Calculated properties

near-interface V_C for SiO2 on polar-face 4H-SiC (model 3), C-terminated (000-1) 4H-SiC/SiO2 interface 2, site 3.2 Å from it on the 4H-SiC side, bonded to 4 Si by HISS (remark: one site in one model; a metastable level in HSE06; a nearby site is lower; a lower state of another sort isn't counted; the same calculation in HSE06 missed its lab check) => transition level above valence band of 4H-SiC (+2/+1) 1.67 eV